Simulation summary

Q: What does LAK on r2SCAN geometries give for Zr-doped rutile GeO2 (P42/mnm) with 4.17% of the Ge sites substituted (1.5×10²¹ cm⁻³) (non-SOC calculation, ordered array of neutral impurities, host at its undoped r2SCAN lattice constants) (remark: not checked against measurements)?
A: The mean energy of the lowest Zr d manifold in the conduction band above the VB edge is 4.54 eV, the bottom of the first Zr d level in the conduction band relative to the valence band top is 4.41 eV, the E_top − E_VBM of the lowest Zr d resonance in the conduction band is 4.60 eV, the filling of the lowest Zr d level in the conduction band is 0.0 % and the share on Zr of the lowest Zr d level in the conduction band is 67 %.